We ran HSE06 (relaxed in HSE06) + transition-state theory with r²SCAN prefactors on oxygen vacancy in amorphous In–Ga–Zn–O (In:Ga:Zn = 3:2:1) (remark: a learned potential made the glass; not checked against measurements) and found that its inter-sample standard deviation of the diffusivity activation energy, charge state +2, between 100 and 400 °C is 0.23 eV.